Relaxed structures from a DFT study of an α-In2Se3-type monolayer of Ga2Se3; at +4% biaxial strain

They can include metastable forms, forms that only their symmetry keeps from distorting, and reference structures, such as a clean host or a free molecule. Many lattices were held, and may come from another functional.

A free-standing sheet (2 Ga and 3 Se atoms), relaxed in r2SCAN+rVV10:
5
Lattice="3.401 -1.9636 0 3.401 1.9636 0 0 0 21" pbc="T T F"
Se 2.72 -1.213 7.327
Ga 1.541 0.767 8.412
Se 2.518 0.379 10.5
Ga 5.094 -0.933 12.588
Se 3.998 1 13.673

A free-standing sheet (2 Ga and 3 Se atoms), relaxed in r2SCAN:
5
Lattice="3.4164 -1.9724 0 3.4164 1.9724 0 0 0 21" pbc="T T F"
Se 2.741 -1.212 7.323
Ga 1.557 0.776 8.401
Se 2.514 0.389 10.5
Ga 5.117 -0.947 12.599
Se 4.014 0.994 13.677

A free-standing sheet (2 Ga and 3 Se atoms), relaxed in r2SCAN while held at one point of the path of reversal:
5
Lattice="3.4164 -1.9724 0 3.4164 1.9724 0 0 0 21" pbc="T T F"
Se 2.749 -1.216 7.326
Ga 1.563 0.767 8.405
Se 2.542 0.445 10.507
Ga 5.092 -0.971 12.605
Se 3.996 0.976 13.683

A free-standing sheet (2 Ga and 3 Se atoms), relaxed in PBEsol:
5
Lattice="3.3963 -1.9609 0 3.3963 1.9609 0 0 0 21" pbc="T T F"
Se 2.701 -1.219 7.337
Ga 1.523 0.759 8.431
Se 2.549 0.359 10.5
Ga 5.085 -0.914 12.569
Se 3.992 1.016 13.663

A free-standing sheet (2 Ga and 3 Se atoms), relaxed in PBEsol while held at one point of the path of reversal:
5
Lattice="3.3963 -1.9609 0 3.3963 1.9609 0 0 0 21" pbc="T T F"
Se 2.7 -1.238 7.342
Ga 1.519 0.731 8.438
Se 2.581 0.417 10.507
Ga 5.069 -0.922 12.573
Se 3.981 1.012 13.666

A free-standing sheet (2 Ga and 3 Se atoms), relaxed in LDA:
5
Lattice="3.3645 -1.9425 0 3.3645 1.9425 0 0 0 21" pbc="T T F"
Se 2.665 -1.219 7.366
Ga 1.5 0.739 8.45
Se 2.533 0.351 10.5
Ga 5.045 -0.891 12.55
Se 3.959 1.021 13.634
